Simulation summary

## Al$_{2}$As$_{3}$In in Cmc2$_{1}$, -0.75% uniaxial strain along [001]
DFT-r2SCAN results
volume: 24 Å³/atom

## FeMo$_{3}$ in Pm$\bar{3}$n
r2SCAN+rVV10 results
volume: 15 Å³/atom